Simulation summary

crystal; space group; case; functional; remark; result
hexagonal MnNa3K3O4; P63mc, #186; -; PBE+U; -; cell volume per atom 17 Å³ per atom
trigonal Al3P2As; P3m1, #156; -; MACE-MPA-0 (machine-learned potential); without LO-TO splitting; highest phonon wavenumber at q = 0 (without LO–TO splitting) 430 cm⁻¹
monoclinic GeSi2N4; Cc, #9; -2.4% [010] uniaxial strain, lateral dimensions fixed; GGA-PBE; doubtful; E_strained − E_unstrained 8.554 meV per atom
orthorhombic ordered Ge0.5Si0.5O2; Cmmm, #65; under an applied pressure of 6 GPa; GGA-PBE; -; "first-shell Si bond distance (max.) 1.801 Å; relative change in volume ΔV/V0 -2.414 %"